crystal  symmetry  case  functional  remark  result
Ta3Cr2  R-3m  -  DFT (LDA)  -  N(E) within ~0.2 eV of EF 0.729 states/eV per atom
Sr2TeBr2  R-3m  -  mBEEF  -  CBM effective mass 0.64 m0
RbMg4SbBi2  P4/mmm  keeping the CsMg4SbBi2 lattice  DFT-r2SCAN  -  mean nearest-neighbor separation 3.064 Å; average distance from the Rb site to its 20 nearest neighbors 4.454 Å
NbVMo2  Fm-3m  -  rev-vdW-DF2  -  N(E) within ~0.2 eV of EF 0.675 states/eV per atom; avg. Fermi velocity vF 6.790 10⁵ m/s
SnPtS2Se2  P-3m1  -2% biaxial strain in the (0001) plane  rev-vdW-DF2  -  average volume per atom 22.3 Å3/atom
Cs4SSe  R-3m  -  DFT-PBEsol  -  Debye temperature from elastic constants 113.3 K
Ag2MgGeTe4  I-4  -  DFT-r2SCAN  doubtful  CBM effective mass 0.10 m0
BaCa4Te5  C2/m  -  PBEsol+D3  -  formation energy per atom -1.76 eV/atom